First-principles data

Mg2C3 (Pnnm), -3.6% biaxial strain in the (001) plane; vdW-DF; E$_{strain}$ 21.06 meV/atom; mean in-plane stress σ$_{∥}$ (positive = tensile) -6.903 GPa
CuAgGa2Br8 (C2), at 4.5 GPa; BLYP; calculated lowest direct bandgap 1.900 eV
InAl3P2As2 (R3m), +2% biaxial strain in the (0001) plane, other dimensions held; PBEsol; lowest optical phonon frequency at Γ (imaginary shown as negative) 52.53 cm⁻¹; average ε$_{∞}$ 9.834; n$_{∞}$ (orientational average) 3.136
Sc$_{3}$RhAl$_{3}$Sn$_{2}$ (P$\bar{6}$2m); PBEsol+DMFT; largest paramagnetic-state d-shell local moment at long times 0.034 Bohr magnetons; largest instantaneous d-shell moment m$_{inst}$ 1.155 Bohr magnetons; quasiparticle mass enhancement factor m*/m$_{b}$ 1.008
Ca$_{4}$Sc$_{6}$O$_{13}$ (I$\bar{4}$3m); TM; volume per atom 18.1 Å3/atom
SrCdOTe (P6$_{3}$mc); HISS; calculated lowest direct bandgap 2.414 eV; hole effective mass (harmonic mean over directions) 0.347 m_e; G$_{H}$ 22.21 GPa; Hill-averaged Young's modulus 57.70 GPa; elastic stiffness c11 84.75 GPa; elastic stiffness c12 38.91 GPa
SrCaSnO$_{4}$ (Pmc2$_{1}$); HISS; volume per atom 13.7 Å3/atom
Ga$_{2}$GeS (I$\bar{4}$2d); HISS; calculated lowest direct bandgap 2.018 eV; hole effective mass (harmonic mean over directions) 0.392 m_e
Cd$_{4}$MgZnSe$_{5}$Te (Cm), (001) plane strained biaxially by -3%; r²SCAN; calculated energy gap 1.14 eV
ZnAlPSe (R3m), +0.8% biaxial strain in the (0001) plane; HSE06; calculated lowest direct bandgap 3.072 eV
Ba2LaRuO6 (R-3); GAM (remark: not the ground state); calculated energy gap 0.73 eV
BaSrScSbO$_{6}$ (F$\bar{4}$3m); PBEsol; calculated energy gap 3.73 eV
YAuInGa$_{4}$ (P4/mmm); r²SCAN; electrical resistivity at 300 K 23.5 micro-ohm cm
Ca$_{3}$Ag$_{2}$Ge (P4/mmm); r²SCAN; out-of-plane (c-axis) ρλ product 30.02 10⁻¹⁶ Ω m²
B2 VRu (Pm$\bar{3}$m), (110) plane strained biaxially by +2%; LDA; electronic density of states near the Fermi level (within about 0.2 eV) 1.749 states/eV per atom; Fermi-surface average of v$_{F}$ 2.821 10⁵ m/s
TiAuIn (F-43m); PBEsol; elastic stiffness c44 56.47 GPa; Poisson's ratio (Hill) 0.329; longitudinal acoustic velocity (polycrystalline average) 4.302 km/s; polycrystalline shear wave velocity 2.173 km/s; Debye temperature from elastic constants 265.6 K
V$_{5}$Pb (Cmmm); PBEsol; calculated energy gap 0.00 eV
LaNiO$_{4}$ (P$\bar{1}$), +2% axial strain along [001] at fixed cross-section; HISS (remark: doubtful); calculated energy gap 3.14 eV
Sn$_{7}$Ge$_{3}$PbSi (P3m1), under 4.5 GPa; HSE06; volume per atom 28.8 Å3/atom
Ge3Si6C (Cm), +1.5% uniaxial strain along [001]; HSE06; calculated lowest direct bandgap 0.967 eV; E$_{strain}$ 2.741 meV/atom; σ (uniaxial, tension positive) 3.114 GPa
Ta$_{3}$NbW$_{2}$C$_{3}$ (P3m1); HISS; calculated energy gap 0.00 eV
BaTiWO$_{6}$ (P312); PBEsol; Debye temperature from elastic constants 339.6 K
YCd$_{2}$AsO$_{6}$ (R3); r²SCAN; conduction-band effective mass 0.30 m_e
La$_{2}$CoNiSe$_{6}$ (R$\bar{3}$); r²SCAN; cell parameter a 7.153 Å; lattice parameter c 14.60 Å; volumetric mass density 6.695 g cm⁻³; mean nearest-neighbor separation 2.561 Å; mean nearest-neighbour (NN) distance of lanthanum for a coordination number of 11 3.248 Å
Rb2SnZn2Te4 (C2/m); LDA; calculated lowest direct bandgap 0.796 eV
SrFe$_{2}$PAs (I4mm); PBEsol; electronic density of states near the Fermi level (within about 0.4 eV) 0.647 states/eV per atom
TaW$_{2}$N$_{3}$ (R32); PET-OMAD-S (machine-learned potential); polycrystalline shear wave velocity 3.146 km/s; Debye temperature from elastic constants 481.2 K
GaAl$_{2}$BSb$_{4}$ (Amm2); PET-OMAD-S (machine-learned potential); volume per atom 25.9 Å3/atom
TlTeS (Cmcm), under 4.5 GPa; r²SCAN; volume per atom 25.0 Å3/atom
Sn$_{5}$PbO$_{8}$ (P$\bar{1}$); r²SCAN+rVV10; formation energy from the elements -1.46 eV/atom
Cu2ZnSnS4 (P-42m), -2.4% biaxial strain in the (001) plane; PBEsol; electronic density of states near the Fermi level (within about 0.2 eV) 0.064 states/eV per atom; E$_{strain}$ 6.363 meV/atom; mean in-plane stress σ$_{∥}$ (positive = tensile) -2.231 GPa
Ca$_{2}$MoO$_{5}$ (C2), under 9 GPa; r²SCAN; volume per atom 13.6 Å3/atom